Task: estimate the DFT-r2SCAN result for the vacancy adjacent to interstitial hydrogen in C (#227) (Cs geometry, charge q = -2) (remark: may depend on the cell's size and k-points).
Answer: length of the defect's H-C bond 1.096 Å and total spin magnetic moment 1 μB